First-principles data

At the HSE06 level, B4SbAsP2 (Pm) (m/n superlattice, m = 2, n = 2) shows a hole mass (harmonic mean over directions) of 0.323 m_e.